DFT results

According to PET-OMAD-S (machine-learned potential), HfMoZrTi2N5 (space group Cm) has a bulk modulus B of 260 GPa.
At the DFT (PBEsol) level, rock-salt TiC (space group Fm-3m) shows a bulk modulus B of 269 GPa. In experiments on it, the bulk modulus is 242 GPa (cubic, polycrystal, 293 K).
At the MACE-MPA-0 (machine-learned potential) level, Nb6CdIn (space group Pm-3) shows a bulk modulus B of 117 GPa.
According to DFT (LDA), PbSnI4 (space group R-3m) has a bulk modulus B of 17 GPa.